DFT results

[DFT (PBEsol)] layered LiCoO2 in R-3m, +1.2% uniaxial strain along [1-100]: E_strain = 1.122 meV/atom, uniaxial stress (+ tensile, − compressive) = 3.792 GPa
[SevenNet-l3i5+D3(BJ) (machine-learned potential)] magnesium zinc nitride Mg2ZnN2 in I4/mmm, -3.6% biaxial strain in the (100) plane, other dimensions held: E_strain = 34.05 meV/atom, average in-plane stress (tensile positive) = -13.94 GPa
[PET-OMAD-S (machine-learned potential)] In3Ga2N4As in R3m, +0.75% uniaxial strain along [0001]: E_strain = 0.518 meV/atom, uniaxial stress (+ tensile, − compressive) = 1.391 GPa
[DFT (PBEsol)] InGa3PSb2As in Pmm2, -2% uniaxial strain along [001]: E_strain = 2.047 meV/atom, uniaxial stress (+ tensile, − compressive) = -1.182 GPa
[WC] gallium telluride Ga2Te5 in I4/m, -2.4% biaxial strain in the (001) plane: E_strain = 6.626 meV/atom, average in-plane stress (tensile positive) = -1.678 GPa
[SevenNet-0 (machine-learned potential)] Pt5Au intermetallic in P4/mmm, -1.2% biaxial strain in the (001) plane: E_strain = 1.904 meV/atom, average in-plane stress (tensile positive) = -1.629 GPa
[DFT (PBEsol)] NaIn3P2Te2 in P-4m2, -3% biaxial strain in the (001) plane, other dimensions held: E_strain = 16.28 meV/atom, average in-plane stress (tensile positive) = -3.006 GPa
[DFT (r2SCAN)] SrCu2O2 in I41/amd, +1.5% biaxial strain in the (001) plane: E_strain = 1.589 meV/atom, average in-plane stress (tensile positive) = 1.350 GPa
[PET-MAD-S 1.6 (machine-learned potential)] orthorhombic Cu2GeSe3, +0.5% biaxial strain in the (001) plane: E_strain = 0.226 meV/atom, average in-plane stress (tensile positive) = 0.333 GPa
[DFT (PBEsol)] Pb4SnSe2Te3 in R3m, -3% biaxial strain in the (0001) plane: E_strain = 11.76 meV/atom, average in-plane stress (tensile positive) = -2.052 GPa
[DFT (LDA)] CsKRb2Mg4P4 in I4mm, +1% biaxial strain in the (100) plane: E_strain = 1.115 meV/atom, average in-plane stress (tensile positive) = 0.685 GPa
[Stillinger-Weber (force field)] Cd5HgSe4Te2 in P3m1, +1.5% uniaxial strain along [11-20]: E_strain = 1.317 meV/atom, uniaxial stress (+ tensile, − compressive) = 0.949 GPa
[SevenNet-0+D3(BJ) (machine-learned potential)] TaNbO2Br4I2 in Cm, +0.8% uniaxial strain along [001]: E_strain = 0.029 meV/atom, uniaxial stress (+ tensile, − compressive) = 0.049 GPa
[DFT (PBEsol)] Cu2Sc2STe3 in C2, +0.5% biaxial strain in the (100) plane: E_strain = 0.330 meV/atom, average in-plane stress (tensile positive) = 0.472 GPa
[PET-OMAD-S (machine-learned potential)] Ir, +1.6% biaxial strain in the (111) plane: E_strain = 17.81 meV/atom, average in-plane stress (tensile positive) = 11.86 GPa
[DFT (PBEsol)] magnesium mercury oxide MgHgO2 in R-3m, +2% uniaxial strain along [1-100], other dimensions held: E_strain = 2.005 meV/atom, uniaxial stress (+ tensile, − compressive) = 2.736 GPa
[PET-MAD-S 1.6 (machine-learned potential)] K2MgH3F in Immm, +2% biaxial strain in the (001) plane, other dimensions held: E_strain = 2.903 meV/atom, average in-plane stress (tensile positive) = 1.431 GPa
[DFT (r2SCAN)] LiThNSe in R-3m, +4.5% shear strain between [11-20] and [1-100]: E_strain = 5.311 meV/atom, shear component of the stress tensor = 1.973 GPa
[r²SCAN+D3(BJ)-ATM+SOC] Hf3Nb5Ru4 in I4/mmm, +2% uniaxial strain along [001] (remark: doubtful): E_strain = 2.249 meV/atom
[EAM (force field)] TiPt6Pd in P4/mmm, +1% biaxial strain in the (001) plane: E_strain = 1.687 meV/atom, average in-plane stress (tensile positive) = 1.770 GPa
[DFT (r2SCAN)] K3HCl2 in P-3m1, +1.5% uniaxial strain along [11-20]: E_strain = 0.398 meV/atom, uniaxial stress (+ tensile, − compressive) = 0.297 GPa
[vdW-DF-cx] cesium zirconium chloride Cs2ZrCl6 in P-3m1, +0.5% uniaxial strain along [1-100]: E_strain = 0.013 meV/atom, uniaxial stress (+ tensile, − compressive) = 0.140 GPa
[DFT (LDA)] AgAlSiS4 in I-4, +0.5% biaxial strain in the (001) plane: E_strain = 0.127 meV/atom, average in-plane stress (tensile positive) = 0.196 GPa
[SevenNet-l3i5 (machine-learned potential)] Ni5AuSn6 intermetallic in R-3, -1.5% biaxial strain in the (0001) plane: E_strain = 3.963 meV/atom, average in-plane stress (tensile positive) = -2.288 GPa
[MACE-MPA-0 (machine-learned potential)] barium iron carbide BaFe2C2 in I4/mmm, +3% biaxial strain in the (001) plane: E_strain = 24.51 meV/atom, average in-plane stress (tensile positive) = 9.187 GPa
[r²SCAN+D3(BJ)+SOC] cadmium mercury zinc selenide CdHgZn2Se4 in P3m1, +6.75% shear strain between [11-20] and [1-100]: E_strain = 6.545 meV/atom, shear component of the stress tensor = 1.225 GPa
[PET-MAD-S 1.6 (machine-learned potential)] cadmium lanthanum oxide CdLa3O in Pm-3m, +1% uniaxial strain along [110]: E_strain = 0.713 meV/atom, uniaxial stress (+ tensile, − compressive) = 0.855 GPa
[DFT (r2SCAN)] CsRb2NbSe3Te in Cm, +1% uniaxial strain along [010]: E_strain = 0.180 meV/atom, uniaxial stress (+ tensile, − compressive) = 0.141 GPa
[DFT (PBEsol)] CaZnGa2Al in I-4m2, +3% biaxial strain in the (001) plane (remark: doubtful): E_strain = 13.16 meV/atom
[DFT (PBEsol)] indium gallium aluminum arsenide InGa2AlAs4 in Pmm2, -1.6% biaxial strain in the (001) plane: E_strain = 3.994 meV/atom, average in-plane stress (tensile positive) = -1.700 GPa
[DFT (PBEsol)] rutile PbO2, -1.2% biaxial strain in the (100) plane: E_strain = 1.229 meV/atom, average in-plane stress (tensile positive) = -1.260 GPa
[DFT (r2SCAN)] silver gold aluminum oxide AgAuAl2O4 in P-6m2, +2% uniaxial strain along [0001]: E_strain = 6.167 meV/atom, uniaxial stress (+ tensile, − compressive) = 8.969 GPa